First-principles data

ZrO2 (space group P42/nmc), (100) surface, 5.4 Å film by revTPSS (remark: doubtful: it includes the strain energy of another functional's geometry) => E_surf 1.72 J/m² [lab value: ZrO2 (tetragonal, P42/nmc): mean surface energy = 0.9 J/m² (nanostructure, surface enthalpy, nanocrystalline samples, area from XRD crystallite size, oxide melt solution calorimetry)]
C54 TiSi2 (space group Fddd), (010) surface, 6.1 Å film by DFT (PBEsol) => E_surf 2.15 J/m²
Fe2PtPd (space group Pmmm), (110) surface, 8.7 Å film by PW91 (remark: doubtful: it includes the strain energy of another functional's geometry) => E_surf 1.68 J/m²
body-centered cubic Ta(110), 9.4 Å thick layer by CHGNet 0.3.0 (machine-learned potential) => E_surf 1.93 J/m² [lab value: Ta (Im-3m): mean surface energy = 2.5 J/m² (at the melting point)]
ordered Hf0.5Ti0.5O2(100) (space group P-421m, No. 113), 4.8 Å thick layer by SevenNet-l3i5 (machine-learned potential) => E_surf 0.85 J/m²
ordered TiSi0.5Ge1.5(100) (space group C2, No. 5), 4.3 Å thick layer by DFT (PBEsol) (remark: doubtful: it includes the strain energy of another functional's geometry) => E_surf 1.42 J/m²
hcp Ag(0001) (space group P63/mmc, No. 194), 9.5 Å thick layer by r2SCAN meta-GGA => E_surf 0.89 J/m² [lab value: Ag (Fm-3m): mean surface energy = 1.14 J/m² (crystal-vapor)]
Hf2CN(110) (space group P4/mmm, No. 123), 9.2 Å thick layer by MACE-MPA-0 (machine-learned potential) => E_surf 1.77 J/m²
bcc Fe(111) (space group Im-3m, No. 229), 9.0 Å thick layer by DFT (PBEsol) (remark: doubtful: it includes the strain energy of another functional's geometry) => E_surf 3.13 J/m² [lab value: Fe (Im-3m): mean surface energy = 2 J/m²]
PtNiCu2(110) (space group Pmm2, No. 25), 6.3 Å thick layer by DFT (PBEsol) => E_surf 1.84 J/m²
W3Ge2Si4(100) (space group Fmm2, No. 42), 4.6 Å thick layer by DFT (PBEsol) => E_surf 2.19 J/m²
ordered Li3Sb0.5As0.5(10-10) (space group R-3m, No. 166), 6.5 Å thick layer by r2SCAN meta-GGA (remark: doubtful: it includes the strain energy of another functional's geometry) => E_surf 0.65 J/m²
ordered Zr0.5Ti0.5O2(100) (space group I-4m2, No. 119), 7.8 Å thick layer by DFT (PBE) (remark: doubtful: it includes the strain energy of another functional's geometry) => E_surf 0.55 J/m²
IrPtSi2(010) (space group P21/m, No. 11), 3.6 Å thick layer by DFT (PBEsol) => E_surf 1.66 J/m²
tetragonal Sr2NiMoO6(100), 11.1 Å thick layer by DFT (PBE) (remark: not the ground state) => E_surf 0.89 J/m²
φ-AgIn2(101), 11.1 Å thick layer by PET-MAD-S 1.6 (machine-learned potential) => E_surf 0.56 J/m²
Al3Ni (space group Pm-3m), (111) surface, 13.3 Å film by DFT (PBEsol) (remark: doubtful: it includes the strain energy of another functional's geometry) => E_surf 0.77 J/m²
Zr3Ga2(100) (space group P4/mbm, No. 127), 10.9 Å thick layer by DFT (PBE) (remark: doubtful: it includes the strain energy of another functional's geometry) => E_surf 2.07 J/m²
Mg2ZnO3 (space group P-3m1), (10-10) surface, 7.7 Å film by SevenNet-0 (machine-learned potential) => E_surf 2.34 J/m²
fluorite-type Al2Cu (space group Fm-3m), (110) surface, 6.1 Å film by DFT-LDA (remark: doubtful: it includes the strain energy of another functional's geometry) => E_surf 1.53 J/m²
CuBi (space group P63/mmc), (10-10) surface, 7.5 Å film by PBE+D3(BJ) (remark: doubtful: it includes the strain energy of another functional's geometry) => E_surf 0.96 J/m²
PdNiGe2(010) (space group P21/m, No. 11), 3.5 Å thick layer by DFT (PBE) => E_surf 0.98 J/m²
low cristobalite (SiO2), (001) surface plane, 5.1 Å thick layer by PET-MAD-S 1.6 (machine-learned potential) => E_surf 2.22 J/m² [lab value: SiO2 (phase not stated): mean surface energy = 0.307 J/m² (silica)]
Pt (space group Fm-3m), (001) surface, 9.9 Å film by r2SCAN meta-GGA => E_surf 2.07 J/m² [lab value: Pt (Fm-3m): mean surface energy = 2.28 J/m² (solid at melting point)]